compound  case  functional  remark  result
amorphous In2O3  In atom (bonded to 6 O at 2.03 to 2.39 Å), defect-free, quenched sample 3  r2SCAN  such values missed their lab check, which had only other elements; a learned potential made the glass  C_Q (e²qQ/h) of ¹¹⁵In -313 MHz; ηQ 0.52
underdense amorphous InGaZnO4 of density 5.53 g/cm³  In atom (bonded to 5 O; 2.48 Å from the defect) at an O vacancy (charge +2; the missing O was bonded to 1 In, 1 Ga and 1 Zn; nearest metals Zn at 2.4 Å, In at 2.5 Å, Ga at 2.7 Å, Zn at 3.0 Å and In at 3.2 Å)  LAK on r2SCAN geometries  such values missed their lab check, which had only other elements; a learned potential made the glass  C_Q (e²qQ/h) of ¹¹⁵In -291 MHz
amorphous InZnO_x (In/Zn = 2/1)  In atom (bonded to 6 O at 2.14 to 2.21 Å), defect-free quenched configuration #1  r2SCAN with semicore states  such values missed their lab check, which had only other elements; a learned potential made the glass  C_Q (e²qQ/h) of ¹¹⁵In -84 MHz
amorphous In-Ga oxide (In:Ga = 1:2)  In atom (bonded to 6 O; 2.83 Å from the defect) at interstitial H (charge -1; as a hydroxyl; nearest metals Ga at 2.5 Å, In at 2.6 Å, Ga at 2.6 Å, In at 2.8 Å and Ga at 2.9 Å)  HSE06 on r2SCAN geometries  such values missed their lab check, which had only other elements; a learned potential made the glass; metals trap two of the electrons, and in HSE06 such forms are almost never as stable as charge +1; includes a lasting rearrangement of the glass  C_Q (e²qQ/h) of ¹¹⁵In 138 MHz
amorphous In-Ga-Zn oxide (In:Ga:Zn = 3:1:2)  In atom (bonded to 5 O at 2.08 to 2.23 Å), defect-free, quenched sample 4  r2SCAN with semicore states  such values missed their lab check, which had only other elements; a learned potential made the glass; the sign means little, as η is near 1  C_Q (e²qQ/h) of ¹¹⁵In 165 MHz
amorphous In-Ga oxide (In:Ga = 3:1)  In atom (bonded to 5 O at 2.00 to 2.25 Å), defect-free, quenched sample 2  r2SCAN with semicore states  such values missed their lab check, which had only other elements; a learned potential made the glass  C_Q (e²qQ/h) of ¹¹⁵In -138 MHz
amorphous In-Ga-Zn oxide (In:Ga:Zn = 3:2:1)  In atom (bonded to 6 O; 3.61 Å from the defect) at interstitial H (charge +1; as a hydroxyl; nearest metals In at 2.5 Å, In at 2.7 Å, In at 2.7 Å, In at 2.9 Å and Ga at 2.9 Å)  HSE06 on r2SCAN geometries  such values missed their lab check, which had only other elements; a learned potential made the glass  C_Q (e²qQ/h) of ¹¹⁵In -50 MHz
amorphous In-Zn oxide (In:Zn = 1:3)  In atom (bonded to 5 O at 2.03 to 2.24 Å), defect-free, quenched sample 3  HSE06 on r2SCAN geometries  such values missed their lab check, which had only other elements; a learned potential made the glass  C_Q (e²qQ/h) of ¹¹⁵In 118 MHz
amorphous InGaO_x (In/Ga = 2/1)  In atom (bonded to 6 O at 2.10 to 2.24 Å), defect-free quenched configuration #1  HSE06 on r2SCAN geometries  such values missed their lab check, which had only other elements; a learned potential made the glass; the sign means little, as η is near 1  C_Q (e²qQ/h) of ¹¹⁵In 120 MHz
amorphous In-Ga-Zn oxide (In:Ga:Zn = 4:2:3)  In atom (bonded to 6 O; 3.69 Å from the defect) at an O vacancy (charge +2; the missing O was bonded to 2 In and 1 Ga; nearest metals In at 2.3 Å, In at 2.3 Å, Ga at 2.4 Å, Zn at 2.6 Å and Zn at 3.4 Å)  LAK on r2SCAN geometries  such values missed their lab check, which had only other elements; a learned potential made the glass  C_Q (e²qQ/h) of ¹¹⁵In -173 MHz
amorphous In-Ga-Zn oxide (In:Ga:Zn = 4:1:1)  In atom (bonded to 6 O at 2.13 to 2.24 Å), defect-free, quenched sample 3  r2SCAN with semicore states  such values missed their lab check, which had only other elements; a learned potential made the glass; the sign means little, as η is near 1  C_Q (e²qQ/h) of ¹¹⁵In 70 MHz
amorphous oxide with a metal composition of In:Ga:Zn = 2:1:2  In atom (bonded to 6 O at 2.09 to 2.61 Å), defect-free quenched configuration #3  r2SCAN  such values missed their lab check, which had only other elements; a learned potential made the glass  C_Q (e²qQ/h) of ¹¹⁵In -244 MHz; ηQ 0.37
amorphous In-Ga-Zn oxide (In:Ga:Zn = 1:3:6)  In atom (bonded to 5 O; 3.85 Å from the defect) at an O vacancy (charge +2; the missing O was bonded to 1 Ga and 3 Zn; nearest metals Zn at 2.2 Å, Ga at 2.5 Å, Zn at 2.6 Å, Zn at 2.7 Å and Zn at 3.4 Å)  LAK on r2SCAN geometries  such values missed their lab check, which had only other elements; a learned potential made the glass; the sign means little, as η is near 1  C_Q (e²qQ/h) of ¹¹⁵In 194 MHz
amorphous oxide with a metal composition of In:Ga:Zn = 2:2:1  In atom (bonded to 5 O at 2.08 to 2.18 Å), defect-free quenched configuration #4  LAK on r2SCAN geometries  such values missed their lab check, which had only other elements; a learned potential made the glass  C_Q (e²qQ/h) of ¹¹⁵In 224 MHz
amorphous oxide with a metal composition of In:Ga:Zn = 5:1:6  In atom (with a share of the trapped electrons; neighbours O at 2.13, 2.17 and 2.25 Å; nearest metal Zn at 2.64 Å; 1.4 Å from the defect) at an O vacancy (charge 0; the missing O was bonded to 2 In and 2 Zn; nearest metals In at 1.4 Å, Zn at 2.2 Å, Zn at 2.6 Å, Zn at 2.6 Å and In at 2.7 Å)  LAK on r2SCAN geometries  such values missed their lab check, which had only other elements; a learned potential made the glass; the sign means little, as η is near 1  C_Q (e²qQ/h) of ¹¹⁵In -251 MHz; ηQ 0.99
amorphous InZnO_x (In/Zn = 5/1)  In atom (bonded to 5 O; to 6 O without the defect; 2.45 Å from the defect) at an O vacancy (charge +2; the missing O was bonded to 4 In and 1 Zn; nearest metals Zn at 2.2 Å, In at 2.5 Å, In at 2.6 Å, In at 2.7 Å and In at 2.8 Å)  LAK on r2SCAN geometries  such values missed their lab check, which had only other elements; a learned potential made the glass  C_Q (e²qQ/h) of ¹¹⁵In 80 MHz
amorphous In-Ga-Zn oxide (In:Ga:Zn = 1:1:4)  In atom (bonded to 6 O at 2.18 to 2.38 Å), defect-free, quenched sample 2  HSE06 on r2SCAN geometries  such values missed their lab check, which had only other elements; a learned potential made the glass  C_Q (e²qQ/h) of ¹¹⁵In 249 MHz
amorphous oxide with a metal composition of In:Ga:Zn = 3:1:1  In atom (bonded to 5 O; 3.07 Å from the defect) at interstitial H (charge +1; as a hydroxyl; nearest metals In at 2.4 Å, In at 2.5 Å, In at 2.6 Å, Ga at 3.1 Å and In at 3.1 Å)  LAK on r2SCAN geometries  such values missed their lab check, which had only other elements; a learned potential made the glass  C_Q (e²qQ/h) of ¹¹⁵In -210 MHz
amorphous oxide with a metal composition of In:Ga:Zn = 1:1:2  In atom (bonded to 6 O at 2.01 to 2.41 Å), defect-free quenched configuration #5  HSE06 on r2SCAN geometries  such values missed their lab check, which had only other elements; a learned potential made the glass; the sign means little, as η is near 1  C_Q (e²qQ/h) of ¹¹⁵In 295 MHz
amorphous oxide with a metal composition of In:Ga:Zn = 10:1:1  In atom (bonded to 5 O at 2.07 to 2.24 Å), defect-free quenched configuration #1  HSE06 on r2SCAN geometries  such values missed their lab check, which had only other elements; a learned potential made the glass  C_Q (e²qQ/h) of ¹¹⁵In 120 MHz
amorphous InZnO_x (In/Zn = 1/1)  In atom (bonded to 5 O; to 6 O without the defect; 2.57 Å from the defect) at an O vacancy (charge +2; the missing O was bonded to 1 In and 3 Zn; nearest metals Zn at 2.0 Å, Zn at 2.2 Å, Zn at 2.5 Å, In at 2.6 Å and Zn at 3.4 Å)  LAK on r2SCAN geometries  such values missed their lab check, which had only other elements; a learned potential made the glass  C_Q (e²qQ/h) of ¹¹⁵In 187 MHz
amorphous oxide with a metal composition of In:Ga:Zn = 2:1:1  In atom (bonded to 5 O; to 6 O without the defect; 2.28 Å from the defect) at an O vacancy (charge +2; the missing O was bonded to 1 In, 1 Ga and 1 Zn; nearest metals Ga at 2.1 Å, Zn at 2.1 Å, In at 2.3 Å, In at 3.7 Å and In at 3.8 Å)  HSE06 on r2SCAN geometries  such values missed their lab check, which had only other elements; a learned potential made the glass  C_Q (e²qQ/h) of ¹¹⁵In 352 MHz
amorphous oxide with a metal composition of In:Ga:Zn = 2:1:3  In atom (with a share of the trapped electrons; neighbours O at 2.14, 2.21 and 2.30 Å; nearest metal Zn at 2.83 Å; 2.73 Å from the defect) at interstitial H (charge -1; as a hydroxyl; nearest metals Zn at 2.5 Å, Zn at 2.5 Å, Zn at 2.6 Å, In at 2.7 Å and In at 2.7 Å)  HSE06 on r2SCAN geometries  such values missed their lab check, which had only other elements; a learned potential made the glass; metals trap two of the electrons, and in HSE06 such forms are almost never as stable as charge +1; includes a lasting rearrangement of the glass  C_Q (e²qQ/h) of ¹¹⁵In -401 MHz; ηQ 0.20